First-principles data

Calculations on Al$_{2}$TeSe (R3m, rhombohedral) with PBE+D3(BJ)+SOC yield a hole effective mass m$_{h}$* harmonically averaged over directions of 0.322 m_e.